Calculated properties

At the r2SCAN molecular dynamics level, the recoil ejection of SiF from the surface of initially clean Si(100)-p(2×2) (asymmetric dimers) with 3.4 F/nm² added (kick along the outward normal to the group SiF as a whole, which has 3 Si-Si bonds to the surface and whose Si lies 1.52 Å below the highest atom, 1.18 nm² cell at 0 K, one trajectory after a recoil of 8.549 eV) shows a maximum pull-back force F_max(SiF) of 4.67 eV/Å, a distance risen by the SiF when the restoring force peaks of 1.02 Å, an emission angle θ with respect to the surface normal as the SiF comes clear of 45 °, an in-plane translational energy of SiF on leaving the surface of 0.37 eV, an internal kinetic energy of SiF at the moment of escape of 0.03 eV and an E_kin of the slab at the instant the ejected SiF clears the surface of 0.82 eV.